Simulation summary

Calculations on two-step thermal ALD of Cu on Cu(111), with a [CuCl]3 dose followed by a H2 dose (doses: 10 Pa for 2 s then 100 Pa for 10 s, with 5 s purges) with a mean-field microkinetic model on r2SCAN+rVV10//rev-vdW-DF2 (worse than guessing on published processes) (remark: this model missed its lab check; growth may be false or begin too cold, as the functionals may put it too far downhill; self-limited growth) yield a net Cu growth per cycle (200 °C) of 0.73 atoms/nm², a net Cu growth per cycle (300 °C) of 3.8 atoms/nm² and a net Cu growth per cycle (400 °C) of 7.5 atoms/nm².